| Compound | Symmetry | Method | Calculated gap between filled and empty levels [eV] | Calculated widest gap near the Fermi level [eV] |
|---|---|---|---|---|
| GaB$_{5}$P$_{6}$ | Cm | LDA | 0.123 | 0.261 |